Crystal & Case & Theory & Remark & Result \\
\hline
OH-functionalized amorphous SiO$_2$ at 4.1 OH/nm² & etch step (*O)2SiF2 + Cl2(g) → (*O)SiClF2 + *OCl (Cl2 breaking the Si-O back bond; once the site has reacted with 1 HF), fourfold-coordinated Si, initially 1.57/1.58 Å from its F neighbors and 1.61/1.61 Å from its O neighbors, 1.61 Å bond dissociates, 1.45 nm² simulation cell & r²SCAN+rVV10 & this method missed its lab check on barriers; a lower path may exist; one patch of a glass that a learned potential made; one site of one small amorphous model; the surface is metastable, as it has a lower form & barrier height ΔE‡ above the adsorbed pre-reaction complex 2.82 eV; transition-state energy relative to the separated reactants 2.46 eV; activation energy of the reverse reaction 1.51 eV; effective barrier (largest energy rise from an earlier to a later state along the pathway) 2.82 eV \\
mono-H-terminated Si(111), one H per top-layer Si & etch step (*Si)SiCl3 + HF(g) + H2O(g) → *SiH + H2O(g) + SiCl3F(g) (HF breaking the last Si-Si back bond, with H2O as the proton's relay), simulation cell with a 1.15 nm² cross-section parallel to the surface & HSE06-D3(BJ)//r²SCAN+rVV10 & r2SCAN+rVV10 missed its lab check on barriers; a higher saddle may lie on the way; the saddle covers only a later part of the step & barrier height measured from the adsorbed state 2.07 eV; transition-state energy relative to the separated reactants 1.34 eV \\